Formula, Symmetry, Theory, Formation energy [eV atom⁻¹]
VNaN₂, "I-42d, #122", PBEsol, -0.78